Calculated properties

Mg2LaAs2 (space group P-3m1) | r2SCAN+SOC | computed band gap: 0.00 eV
K4H3Cl (space group Cmmm), neutral K vacancy defect (VK) (next to 1 Cl and 5 H), 48-atom cell | HSE06 hybrid DFT | net spin moment of the cell: 1 μB
Fe2Co2Ni(11-20) slab (space group R3m), 4.9 Å film | HSE06 hybrid DFT (remark: doubtful: it includes the strain energy of another functional's geometry) | surface energy: 1.84 J/m2
In5AlNP5 (space group P1), substitutional O impurity at the N site (ON), 1 in 4 | r2SCAN meta-GGA | substitution energy: -2.60 eV